{"formula": "Ti6PtAl", "sg": "Pm-3", "xc": "r2SCAN+SOC", "density of electronic states g(E) within roughly 0.2 eV on either side of the Fermi level [states/eV per atom]": 1.330}
{"formula": "rubidium lithium cadmium fluoride RbLiCdF6", "sg": "P312, trigonal", "xc": "HSE03", "density of electronic states g(E) within roughly 0.2 eV on either side of the Fermi level [states/eV per atom]": 0.961}